{"compound": "Mo3IrRuAl3", "space_group": "P3m1", "method": "r2SCAN+rVV10", "volume per atom [Å^3/atom]": 15.5}